crystal & symmetry & system & method & remark & formation energy (E_F = E_g/2) [eV] \\
\hline
scheelite ScVO4 & - & antisite vanadium on the Sc sublattice, Δμ at the growth limit of lowest defect ΔH_f & r2SCAN with HSE06 band edges & - & 0.90 \\
Al1 Fe1 Rh1 Ti1 & F-43m & interstitial H, Δμ at the growth limit of lowest defect ΔH_f & r2SCAN with HSE06 band edges & - & 1.57 \\
Cd3 Hg1 Se4 & Pmn2_1 & missing Hg atom, Δμ at the growth limit of lowest defect ΔH_f & r2SCAN+rVV10 with HSE06 band edges & further charges may be stable & 1.73 \\
P10 Si7 Sr1 & P1 & C on the P site, under growth conditions most conducive to the defect, on the 1a site at (0.35, 0.43, 0.25) & r2SCAN with HSE06 band edges & further charges may be stable & 1.53 \\